Computed values

r2SCAN gives H-doped In2O3 (Ia-3, 4.8×10²⁰ cm⁻³, 1.04% of O sites substituted) (periodic array of neutral dopants, at the undoped r2SCAN lattice, no spin-orbit coupling) (remark: the same calculation in HSE06 missed its lab check) a Fermi energy measured from the top of the valence band of 2.534 eV, a blue shift of the absorption edge of 0.897 eV, a m*_opt (electrons) of 0.348 m_0 and an unscreened plasma frequency of 1.38 eV.
binary-encounter-Bethe (BEB) theory on G0W0 levels//ωB97X-D3(BJ) gives gaseous SiHI (name: iodosilylene) (remark: not checked against measurements) a 70 eV total electron ionisation (EI) cross-section of 9.80 Å², a 100 eV total electron ionisation (EI) cross-section of 8.82 Å², a 200 eV total electron ionisation (EI) cross-section of 6.26 Å², a 500 eV total electron ionisation (EI) cross-section of 3.38 Å² and a 1000 eV total electron ionisation (EI) cross-section of 1.97 Å².
HSE06 predicts that In vacancy with 2 added H atoms near the amorphous HfO2/amorphous In2O3 interface (0.8 Å into the amorphous In2O3 from interface 1) (remark: one site in one model; shallow levels aren't counted; includes a wider rearrangement of the stack) has a stable charge state at the VBM of amorphous In2O3 of 4 e and a charge state of lowest formation energy at the conduction band minimum of amorphous In2O3 of -1 e.
r2SCAN+rVV10 predicts that AlN(0001), with three F for every four top Al atoms, after replacing 2.0 N per nm² by 3 F each (1.00 nm² cell) (remark: a rebuilt layer, which a real surface needn't reach; the polar slab has an unscreened field) has a highest occupied energy level in the top half of the slab with respect to vacuum of -7.03 eV and a LUMO energy of the top half of the slab with respect to the vacuum level of -2.78 eV.
r2SCAN ΔSCF predicts that a Ga atom (neighbours O at 1.95, 1.96, 1.97, 2.11 and 2.13 Å; H at 1.61 Å; nearest metal Zn at 2.77 Å; 1.61 Å from the defect) at interstitial H (charge -1; as H on metal; nearest metals Ga at 1.6 Å, In at 2.6 Å, Ga at 2.7 Å, Zn at 2.7 Å and Ga at 2.8 Å) in amorphous In-Ga-Zn-O (In:Ga:Zn = 2:1:1) (remark: not checked against measurements; a learned potential made the glass; usually not the lowest form at this charge; without the cell's charged background, about 0.2 eV higher per unit of positive charge) has a Ga 2p chemical shift in binding energy, referenced to the average of all Ga sites in the defect-free film of -0.83 eV.
HSE06 predicts that a Ge substitutional on Al complexed with an Al vacancy (Ge_Al–V_Al) in α-Al2O3 (in its lowest form at each charge) (remark: the spin is unsure; not checked against measurements) has a transition level ε(0/−1) measured from the VBM of 1.35 eV, a pressure coefficient of the (0/-1) charge transition level with respect to the valence band edge of 0 meV/GPa and a rate of change with pressure of EC − ET for the (0/-1) level of 51 meV/GPa.
HSE06 on r2SCAN geometries predicts that an O atom (bonded to 3 Ga; 3.58 Å from the defect) at an O vacancy holding one H (charge +1; as H on metal; the missing O was bonded to 3 Ga; nearest metals Ga at 1.9 Å, Ga at 2.2 Å, Ga at 2.5 Å, Ga at 3.4 Å and Ga at 3.4 Å) in amorphous In-Ga oxide (In:Ga = 1:5) (remark: such values missed their lab check; a learned potential made the glass; includes a lasting rearrangement of the glass) has a NQCC C_Q for ¹⁷O of 4.54 MHz.
BEEF-vdW on rev-vdW-DF2 geometries gives an ordered monolayer of the carboxylic acid C7HF5O2 (R-COOH → RCOO* + H*, R = pentafluorophenyl, H* on a surface anion) on bare rutile SnO2(110) (1.86 molecules per nm², 2 per cell) (remark: this kind of calculation missed its lab check; sensitive to the slab's thickness; such changes were mostly too negative) a work function shift ΔΦ on coating (vacuum-level step, excluding band bending) of -1.00 eV.
r2SCAN + one-dimensional multiphonon theory with HSE06 coupling gives Ta at an interstitial site (Ta_i) in wurtzite GaN (net spin 1 μB at charge +2 and 0 μB at charge +1, in a metastable form at charge +1) (remark: the same atoms are lower as another defect; one charge would lose its carrier to a band; one vibration describes it poorly; other routes probably dominate; such values missed their lab check badly, and real capture can be far faster) an electron capture cross-section σn at 300 K via direct multiphonon emission, defect charge q = +2 before capture of 7.7e-18 cm².
r2SCAN+rVV10 on rev-vdW-DF2 geometries gives an ordered monolayer of the phosphonic acid C7H9O3P (R-PO(OH)2 → RPO3H* + ½ H2, R = benzyl) on pristine (110) face of RuAl (3.19 molecules per nm², 2 per cell) (remark: not checked against measurements; r2SCAN+rVV10's magnetism here may be an artefact) an average reaction energy per adsorbate (uncoated surface and gas as reference, negative = favourable) of -2.50 eV and a WF of the uncoated surface of 4.82 eV.
r2SCAN+rVV10//rev-vdW-DF2 predicts that the reaction Ir(cod)Cp(g) + 23/5 N2H4(g) → Ir(s) + 46/5 HCN(g) + 11/2 H2(g) + 19/5 CH4(g) (cod: 1,5-cyclooctadiene) (remark: this method missed its lab check, putting depositions too far uphill) has a reaction energy (electronic) of 7.51 eV, a thermodynamic driving force as ΔG of reaction at 200 °C, each gas at 1 bar of -3.97 eV, a thermodynamic driving force as ΔG of reaction at 300 °C, each gas at 1 bar of -5.91 eV and a thermodynamic driving force as ΔG of reaction at 400 °C, each gas at 1 bar of -7.86 eV.
r2SCAN+rVV10//rev-vdW-DF2 predicts that Ru(acac)3 on the B-covered Ru(10-15) surface (B coverage 10.6 nm⁻²) (1.69 nm² cell, acac: acetylacetonate) (remark: the same calculation in rev-vdW-DF2 missed its lab check on clean surfaces; the surface itself rearranges; the program warned about an electronic state; the search may have missed a lower arrangement of the layer) has an adsorption energy (negative values indicate binding) of -3.64 eV.